Simulation summary

r2SCAN meta-GGA predicts that RhNb₁₄Ta (space group P4/mmm, no. 123) has an imaginary part of the interband dielectric function at 3 eV of 17 and an imaginary part of the interband dielectric function at 5 eV of 17.

r2SCAN meta-GGA gives GaZn₄Pd₃Sr₂ (space group P-4m2, no. 115) an absorption cross section per unit volume of a small sphere in water from 400 to 700 nm of 26 μm²/μm³ and an absorption cross section per unit volume of a small sphere in water from 700 to 1350 nm of 4.3 μm²/μm³.

r2SCAN meta-GGA predicts that Co₅Nb₄As₅ (space group I-4, no. 82) has an elastic modulus c16 of -1.9 GPa.

r2SCAN meta-GGA predicts that MgMn2AlGe2 (space group P4mm) has a bare conduction-electron plasma energy E_p of 3.43 eV, a minimum Drude plasma frequency over polarization directions of 2.38 eV, a position of the lowest plasmon resonance of 16.19 eV, a solar-weighted absorptance of an optically thick sample of 50 %, a visible light transmittance of a 10 nm film of 20 % and a spectral width of the hyperbolic regime of 0.00 eV.

r2SCAN meta-GGA predicts that CaNbIr (space group P4/nmm) has an average partial charge on calcium by Bader partitioning of 1.36 e, an average partial charge on niobium by Bader partitioning of 1.09 e and an average partial charge on iridium by Bader partitioning of -2.45 e.

r2SCAN meta-GGA predicts that Ni₉S₈ (space group Fm-3m, no. 225) has a PDOS(E_F) of nickel 3d orbitals per eV per atom of Ni of 0.83 and a PDOS(E_F) of sulfur 3p orbitals per eV per atom of S of 0.57.

r2SCAN+U predicts that Fe8O9 (space group P-1) has a ⟨V_Bader⟩(Fe) of 8.9 Å^3 and a ⟨V_Bader⟩(O) of 12.0 Å^3.

r2SCAN meta-GGA predicts that TlH₂Cl₃ (space group C2/c, no. 15) has a m_e* at 6° from c of 0.46 m_0, an effective mass of electrons along the crystallographic b axis of 1.1 m_0 and an electron eff. mass (6° off the (100) normal) of 1.4 m_0.

r2SCAN meta-GGA gives In₂AgHf (space group P4/mmm, no. 123) an average interband dielectric loss factor ε″ over the 800–2500 nm band of 19.

r2SCAN meta-GGA predicts that Ga₂PtZr₅ (space group I4/mcm, no. 140) has a calculated E_g^SOC of 0.00 eV.

r2SCAN meta-GGA gives Pt₈SrBa₃ (space group R3m, no. 160) a ⟨V_Bader⟩(Ba) of 21.6 Å^3, a ⟨V_Bader⟩(Sr) of 16.7 Å^3 and a ⟨V_Bader⟩(Pt) of 21.2 Å^3.

HSE06 hybrid DFT gives KBaVF6 (space group P3m1) a max. abs. magnetic moment per V atom (within atomic spheres) of 1.54 Bohr magnetons.